Computed values

Task: estimate the HSE06+SOC result for the interface of ZnₓCd₁₋ₓSe (x = 0.5) with Zn₀.₂₅Cd₀.₃₁₂₅Mg₀.₄₃₇₅S₀.₅Se₀.₅, coherently strained to (001)-oriented InP.
Answer: conduction band offset Ec(Zn₀.₂₅Cd₀.₃₁₂₅Mg₀.₄₃₇₅S₀.₅Se₀.₅) − Ec(Zn₀.₅Cd₀.₅Se) 0.410 eV, valence band offset Ev(Zn₀.₅Cd₀.₅Se) − Ev(Zn₀.₂₅Cd₀.₃₁₂₅Mg₀.₄₃₇₅S₀.₅Se₀.₅) 0.524 eV, calculated band gap Eg of Zn₀.₅Cd₀.₅Se 1.75 eV and calculated band gap Eg of Zn₀.₂₅Cd₀.₃₁₂₅Mg₀.₄₃₇₅S₀.₅Se₀.₅ 2.68 eV

Task: estimate the HSE06+SOC result for the interface of GaAs with GaAs₁₋ₓSbₓ (x = 0.5625), coherently strained to (001)-oriented GaAs₀.₇₅Sb₀.₂₅.
Answer: conduction band offset Ec(GaAs₀.₄₃₇₅Sb₀.₅₆₂₅) − Ec(GaAs) 0.253 eV, valence band offset Ev(GaAs) − Ev(GaAs₀.₄₃₇₅Sb₀.₅₆₂₅) -0.501 eV, calculated band gap Eg of GaAs 1.01 eV and calculated band gap Eg of GaAs₀.₄₃₇₅Sb₀.₅₆₂₅ 0.763 eV

Q: What does a dielectric-dependent hybrid+SOC give for the interface of BaₓPb₁₋ₓZrO₃ (x = 0.5) with PbHfO₃, coherently strained to (001)-oriented Ba₀.₅Pb₀.₅ZrO₃ (remark: this method failed a lab check: barrier for electrons)?
A: The conduction band offset Ec(PbHfO₃) − Ec(Ba₀.₅Pb₀.₅ZrO₃) is -1.09 eV.

Task: estimate the HSE06+SOC result for the interface of MgSe with Cd₀.₆₈₇₅Mg₀.₃₁₂₅S₀.₆₂₅Se₀.₃₇₅, coherently strained to (001)-oriented InP.
Answer: conduction band offset Ec(Cd₀.₆₈₇₅Mg₀.₃₁₂₅S₀.₆₂₅Se₀.₃₇₅) − Ec(MgSe) -0.894 eV, valence band offset Ev(MgSe) − Ev(Cd₀.₆₈₇₅Mg₀.₃₁₂₅S₀.₆₂₅Se₀.₃₇₅) -0.323 eV, calculated band gap Eg of MgSe 3.52 eV and calculated band gap Eg of Cd₀.₆₈₇₅Mg₀.₃₁₂₅S₀.₆₂₅Se₀.₃₇₅ 2.31 eV

Task: estimate the HSE06+SOC result for InP/In0.125Al0.875As0.4375Sb0.5625 on InP(001).
Answer: conduction band offset Ec(In₀.₁₂₅Al₀.₈₇₅As₀.₄₃₇₅Sb₀.₅₆₂₅) − Ec(InP) 0.642 eV, valence band offset Ev(InP) − Ev(In₀.₁₂₅Al₀.₈₇₅As₀.₄₃₇₅Sb₀.₅₆₂₅) -0.623 eV, calculated band gap Eg of InP 1.38 eV and calculated band gap Eg of In₀.₁₂₅Al₀.₈₇₅As₀.₄₃₇₅Sb₀.₅₆₂₅ 1.40 eV

Task: estimate the HSE06+SOC result for GaAs0.9375Sb0.0625/In0.125Ga0.875As0.875P0.125 on AlAs(001).
Answer: conduction band offset Ec(In₀.₁₂₅Ga₀.₈₇₅As₀.₈₇₅P₀.₁₂₅) − Ec(GaAs₀.₉₃₇₅Sb₀.₀₆₂₅) -0.0192 eV, valence band offset Ev(GaAs₀.₉₃₇₅Sb₀.₀₆₂₅) − Ev(In₀.₁₂₅Ga₀.₈₇₅As₀.₈₇₅P₀.₁₂₅) 0.114 eV, calculated band gap Eg of GaAs₀.₉₃₇₅Sb₀.₀₆₂₅ 1.12 eV and calculated band gap Eg of In₀.₁₂₅Ga₀.₈₇₅As₀.₈₇₅P₀.₁₂₅ 1.21 eV

Task: estimate the HSE06+SOC result for Zn0.125Cd0.875Te/Cd0.375Mg0.625Se0.125Te0.875 on Zn0.25Cd0.75Te(001).
Answer: conduction band offset Ec(Cd₀.₃₇₅Mg₀.₆₂₅Se₀.₁₂₅Te₀.₈₇₅) − Ec(Zn₀.₁₂₅Cd₀.₈₇₅Te) 0.358 eV, valence band offset Ev(Zn₀.₁₂₅Cd₀.₈₇₅Te) − Ev(Cd₀.₃₇₅Mg₀.₆₂₅Se₀.₁₂₅Te₀.₈₇₅) 0.499 eV, calculated band gap Eg of Zn₀.₁₂₅Cd₀.₈₇₅Te 1.30 eV and calculated band gap Eg of Cd₀.₃₇₅Mg₀.₆₂₅Se₀.₁₂₅Te₀.₈₇₅ 2.16 eV

Task: estimate the HSE06+SOC result for the interface of ZnₓCd₁₋ₓTe (x = 0.0625) with CdₓMg₁₋ₓTe (x = 0.6875), coherently strained to (001)-oriented CdTe.
Answer: conduction band offset Ec(Cd₀.₆₈₇₅Mg₀.₃₁₂₅Te) − Ec(Zn₀.₀₆₂₅Cd₀.₉₃₇₅Te) 0.256 eV, valence band offset Ev(Zn₀.₀₆₂₅Cd₀.₉₃₇₅Te) − Ev(Cd₀.₆₈₇₅Mg₀.₃₁₂₅Te) 0.201 eV, calculated band gap Eg of Zn₀.₀₆₂₅Cd₀.₉₃₇₅Te 1.27 eV and calculated band gap Eg of Cd₀.₆₈₇₅Mg₀.₃₁₂₅Te 1.73 eV

Task: estimate the HSE06+SOC result for the interface of ZnₓCd₁₋ₓSe (x = 0.3125) with Cd₀.₃₁₂₅Mg₀.₆₈₇₅S₀.₅Se₀.₅, coherently strained to (001)-oriented Zn₀.₂₅Cd₀.₇₅Se.
Answer: conduction band offset Ec(Cd₀.₃₁₂₅Mg₀.₆₈₇₅S₀.₅Se₀.₅) − Ec(Zn₀.₃₁₂₅Cd₀.₆₈₇₅Se) 0.682 eV, valence band offset Ev(Zn₀.₃₁₂₅Cd₀.₆₈₇₅Se) − Ev(Cd₀.₃₁₂₅Mg₀.₆₈₇₅S₀.₅Se₀.₅) 0.674 eV, calculated band gap Eg of Zn₀.₃₁₂₅Cd₀.₆₈₇₅Se 1.56 eV and calculated band gap Eg of Cd₀.₃₁₂₅Mg₀.₆₈₇₅S₀.₅Se₀.₅ 2.91 eV

Task: estimate the a dielectric-dependent hybrid+SOC result for the interface of AgTaO₃ with PbTiO₃, coherently strained to (001)-oriented CaTiO₃ (remark: this method failed a lab check: barrier for electrons).
Answer: conduction band offset Ec(PbTiO₃) − Ec(AgTaO₃) -0.195 eV

Q: What does HSE06+SOC give for the interface of Si₁₋ₓGeₓ (x = 0.90625) with Zn₀.₃₇₅Cd₀.₂₅Mg₀.₃₇₅S, coherently strained to (110)-oriented Ge (remark: this method failed a lab check: barrier for electrons)?
A: The conduction band offset Ec(Zn₀.₃₇₅Cd₀.₂₅Mg₀.₃₇₅S) − Ec(Si₀.₀₉₃₇₅Ge₀.₉₀₆₂₅) is -0.0478 eV.

Task: estimate the a dielectric-dependent hybrid+SOC result for LaGa0.25Sc0.75O3/PbHfO3 on PbHfO3(001) (remark: this method failed a lab check: barrier for electrons).
Answer: conduction band offset Ec(PbHfO₃) − Ec(LaGa₀.₂₅Sc₀.₇₅O₃) -1.96 eV

Q: What does HSE06+SOC give for Al0.625Ga0.375N/Al0.875Ga0.125N on GaN(0001)?
A: The conduction band offset Ec(Al₀.₈₇₅Ga₀.₁₂₅N) − Ec(Al₀.₆₂₅Ga₀.₃₇₅N) is 0.364 eV, the calculated band gap Eg of Al₀.₆₂₅Ga₀.₃₇₅N is 4.31 eV and the calculated band gap Eg of Al₀.₈₇₅Ga₀.₁₂₅N is 4.80 eV.

Task: estimate the HSE06+SOC result for the interface of Si₁₋ₓGeₓ (x = 0.90625) with MgS₁₋ₓSeₓ (x = 0.5), coherently strained to (110)-oriented GaAs (remark: this method failed a lab check: barrier for electrons).
Answer: conduction band offset Ec(MgS₀.₅Se₀.₅) − Ec(Si₀.₀₉₃₇₅Ge₀.₉₀₆₂₅) 0.403 eV

Q: What does HSE06+SOC give for the interface of AlAs₁₋ₓPₓ (x = 0.3125) with GaP, coherently strained to (001)-oriented Al₀.₁₂₅Ga₀.₈₇₅P?
A: The conduction band offset Ec(GaP) − Ec(AlAs₀.₆₈₇₅P₀.₃₁₂₅) is 0.534 eV, the valence band offset Ev(AlAs₀.₆₈₇₅P₀.₃₁₂₅) − Ev(GaP) is -0.0741 eV, the calculated band gap Eg of AlAs₀.₆₈₇₅P₀.₃₁₂₅ is 1.75 eV and the calculated band gap Eg of GaP is 2.21 eV.

Q: What does HSE06+SOC give for the interface of Si₁₋ₓGeₓ (x = 0.40625) with Si₁₋ₓGeₓ (x = 0.21875), coherently strained to (001)-oriented Si₀.₅Ge₀.₅?
A: The conduction band offset Ec(Si₀.₇₈₁₂₅Ge₀.₂₁₈₇₅) − Ec(Si₀.₅₉₃₇₅Ge₀.₄₀₆₂₅) is -0.158 eV, the valence band offset Ev(Si₀.₅₉₃₇₅Ge₀.₄₀₆₂₅) − Ev(Si₀.₇₈₁₂₅Ge₀.₂₁₈₇₅) is 0.105 eV, the calculated band gap Eg of Si₀.₅₉₃₇₅Ge₀.₄₀₆₂₅ is 0.924 eV and the calculated band gap Eg of Si₀.₇₈₁₂₅Ge₀.₂₁₈₇₅ is 0.870 eV.

Task: estimate the HSE06+SOC result for the interface of InAs₁₋ₓPₓ (x = 0.6875) with In₀.₇₅Al₀.₂₅As₀.₅P₀.₅, coherently strained to (001)-oriented In₀.₇₅Al₀.₂₅As.
Answer: conduction band offset Ec(In₀.₇₅Al₀.₂₅As₀.₅P₀.₅) − Ec(InAs₀.₃₁₂₅P₀.₆₈₇₅) 0.239 eV, valence band offset Ev(InAs₀.₃₁₂₅P₀.₆₈₇₅) − Ev(In₀.₇₅Al₀.₂₅As₀.₅P₀.₅) 0.0114 eV, calculated band gap Eg of InAs₀.₃₁₂₅P₀.₆₈₇₅ 0.960 eV and calculated band gap Eg of In₀.₇₅Al₀.₂₅As₀.₅P₀.₅ 1.21 eV

Q: What does HSE06+SOC give for the interface of InAs with GaSb, coherently strained to (001)-oriented GaSb?
A: The conduction band offset Ec(GaSb) − Ec(InAs) is 0.881 eV, the valence band offset Ev(InAs) − Ev(GaSb) is -0.555 eV, the calculated band gap Eg of InAs is 0.263 eV and the calculated band gap Eg of GaSb is 0.589 eV.
Experiment gives the interface of GaSb with InAs a conduction band offset of 0.88 eV (in size) and a valence band offset of 0.51 eV (GaSb's edge is the higher, (001) face).

Task: estimate the HSE06+SOC result for the interface of CdS with InAs₁₋ₓPₓ (x = 0.375), coherently strained to (110)-oriented InAs₀.₅₆₂₅P₀.₄₃₇₅ (remark: this method failed a lab check: barrier for electrons).
Answer: conduction band offset Ec(InAs₀.₆₂₅P₀.₃₇₅) − Ec(CdS) -0.0810 eV

Q: What does a dielectric-dependent hybrid+SOC give for La0.5Y0.5AlO3/SrTiO3 on LaAlO3(001) (remark: this method failed a lab check: barrier for electrons)?
A: The conduction band offset Ec(SrTiO₃) − Ec(La₀.₅Y₀.₅AlO₃) is -2.62 eV.

Q: What does HSE06+SOC give for Al0.8125Ga0.1875As0.0625Sb0.9375/GaSb on GaSb(001)?
A: The conduction band offset Ec(GaSb) − Ec(Al₀.₈₁₂₅Ga₀.₁₈₇₅As₀.₀₆₂₅Sb₀.₉₃₇₅) is -0.439 eV, the valence band offset Ev(Al₀.₈₁₂₅Ga₀.₁₈₇₅As₀.₀₆₂₅Sb₀.₉₃₇₅) − Ev(GaSb) is -0.404 eV, the calculated band gap Eg of Al₀.₈₁₂₅Ga₀.₁₈₇₅As₀.₀₆₂₅Sb₀.₉₃₇₅ is 1.43 eV and the calculated band gap Eg of GaSb is 0.589 eV.

Task: estimate the a dielectric-dependent hybrid+SOC result for the interface of β-Ga₂O₃ with β-AlGaO₃, coherently strained to (2̄01)-oriented β-Al₀.₅Ga₁.₅O₃.
Answer: conduction band offset Ec(β-AlGaO₃) − Ec(β-Ga₂O₃) 0.866 eV, calculated band gap Eg of β-Ga₂O₃ 5.16 eV and calculated band gap Eg of β-AlGaO₃ 6.23 eV

Q: What does HSE06+SOC give for the interface of GaAs with InₓGa₁₋ₓAs (x = 0.125), coherently strained to (001)-oriented GaAs?
A: The conduction band offset Ec(In₀.₁₂₅Ga₀.₈₇₅As) − Ec(GaAs) is -0.151 eV, the valence band offset Ev(GaAs) − Ev(In₀.₁₂₅Ga₀.₈₇₅As) is -0.0643 eV, the calculated band gap Eg of GaAs is 1.30 eV and the calculated band gap Eg of In₀.₁₂₅Ga₀.₈₇₅As is 1.09 eV.

Task: estimate the a dielectric-dependent hybrid+SOC result for the interface of β-(AlₓGa₁₋ₓ)₂O₃ (x = 0.75) with β-Al₁.₂₅In₀.₂₅Ga₀.₅O₃, coherently strained to (001)-oriented β-Al₁.₅Ga₀.₅O₃.
Answer: conduction band offset Ec(β-Al₁.₂₅In₀.₂₅Ga₀.₅O₃) − Ec(β-Al₁.₅Ga₀.₅O₃) -0.761 eV, calculated band gap Eg of β-Al₁.₅Ga₀.₅O₃ 7.04 eV and calculated band gap Eg of β-Al₁.₂₅In₀.₂₅Ga₀.₅O₃ 6.09 eV